Calculated properties

r2SCAN predicts that tetragonal MgIn [P4/mmm, no. 123] has a rate of change of the top mode's frequency with pressure of 8.2 cm-1/GPa, a Grueneisen coefficient of the highest-lying vibrational mode of 1.93, a minimum mode Grüneisen parameter for frequencies at or above 50 cm-1 of 1.9 and a B of 47 GPa.
r2SCAN + spin-orbit coupling gives n-type conduction in trigonal K3HoV2O8 [P-3m1, no. 164] a S at carrier concentration 1e+18 cm⁻³ and T = 900 K of -769 uV/K, a S at carrier concentration 1e+19 cm⁻³ and T = 900 K of -571 uV/K, a S at carrier concentration 1e+20 cm⁻³ and T = 900 K of -374 uV/K and a S at carrier concentration 1e+21 cm⁻³ and T = 900 K of -185 uV/K.
r2SCAN gives Ta4Fe2N [Fd-3m] a highest lattice vibrational frequency of 585 cm-1, a first moment of the normalized phonon density of states of 226 cm-1, a first-moment Debye temperature of 434 K, a largest phonon DOS gap of 260 cm-1, a vibrational energy at 0 K of 42.1 meV per atom and a specific isochoric heat capacity cv at T = 298 K of 0.182 J g⁻¹ K⁻¹.
r2SCAN predicts that NaSr3RhO6 [R-3c] has a 298 K rms displacement ⟨u_c²⟩^(1/2) of oxygen atoms of 0.081 Å and an O RMS displacement ⊥ c at 298 K of 0.086 Å.